{"compound": "copper chromate", "space_group": "P-1", "system": "(001) face", "method": "r2SCAN+U+rVV10", "ionization energy [eV]": 8.16}
{"compound": "BN3Sr3", "space_group": "P4/mmm", "system": "(110) face", "method": "r2SCAN+rVV10", "ionization energy [eV]": 2.42}
{"compound": "BCuGaO6P", "space_group": "Cc", "system": "(010) face", "method": "r2SCAN", "ionization energy [eV]": 5.38}
{"compound": "Ca2C3", "space_group": "C2/m", "system": "(010) surface", "method": "r2SCAN+rVV10", "ionization energy [eV]": 3.25}
{"compound": "NaLaTi2O6", "space_group": "C2/m", "system": "(021) surface", "method": "r2SCAN", "ionization energy [eV]": 6.29}
{"compound": "O5SiSrTi", "space_group": "P21/c", "system": "(001) face", "method": "r2SCAN", "ionization energy [eV]": 6.62}
{"compound": "Cs8I6Pd", "space_group": "I4/mmm", "system": "(112) face", "method": "r2SCAN+rVV10", "ionization energy [eV]": 2.82}
{"compound": "Co5Na2O10", "space_group": "P-1", "system": "(001) face", "method": "r2SCAN+U+rVV10", "ionization energy [eV]": 3.68}
{"compound": "Ni7Ga16SeS32", "space_group": "C2/m", "system": "(001) surface", "method": "r2SCAN+rVV10", "ionization energy [eV]": 4.39}
{"compound": "Cl5RhSn", "space_group": "P212121", "system": "(110) face", "method": "r2SCAN", "ionization energy [eV]": 7.21}
{"compound": "Lu2N7P3", "space_group": "P-421m", "system": "(101) face", "method": "r2SCAN", "ionization energy [eV]": 5.02}
{"compound": "CdCs2Se2", "space_group": "Ibam", "system": "(010) face", "method": "r2SCAN+rVV10", "ionization energy [eV]": 3.65}
{"compound": "vanadia", "space_group": "P4/n", "system": "(001) face", "method": "r2SCAN", "ionization energy [eV]": 8.50}
{"compound": "indium antimonate", "space_group": "P21/c", "system": "(11-1) face", "method": "r2SCAN", "ionization energy [eV]": 7.71}
{"compound": "Ba2P7Br", "space_group": "P21/m", "system": "(001) surface", "method": "r2SCAN", "ionization energy [eV]": 4.61}
{"compound": "NiP2S6Zn", "space_group": "P2/m", "system": "(001) face", "method": "r2SCAN+rVV10", "ionization energy [eV]": 6.31}